Q: What does r²SCAN+U+rVV10 give for CrVO3 in R3c?
A: The bulk modulus is 233 GPa.

Task: estimate the r2SCAN result for Ce2OsSi in R3m.
Answer: bulk modulus 97 GPa

Task: estimate the r2SCAN result for Y9In3O2 in P-3m1.
Answer: bulk modulus 72 GPa

Q: What does r2SCAN give for spinel copper cobalt sulfide?
A: The bulk modulus is 124 GPa.

Task: estimate the r2SCAN result for Sc2Ti2O7 in Fd-3m.
Answer: bulk modulus 211 GPa

Q: What does PBEsol give for Hf15RuGe16 in Cm?
A: The bulk modulus is 139 GPa.

Q: What does r2SCAN give for Nd3Ru2Ga3 in Cmcm?
A: The bulk modulus is 86 GPa.

Task: estimate the r2SCAN result for Mg16Hf7NbO32 in C2/m.
Answer: bulk modulus 144 GPa

Q: What does r2SCAN give for LiIr2Zn4 in I4/mmm?
A: The bulk modulus is 142 GPa.

Q: What does r2SCAN give for La2Pd12Si7 in P-3?
A: The bulk modulus is 155 GPa.

Q: What does r²SCAN+rVV10 give for Y2W2O7 in Cm?
A: The bulk modulus is 203 GPa.

Task: estimate the r²SCAN+U result for Cr6O11 in P-1.
Answer: bulk modulus 222 GPa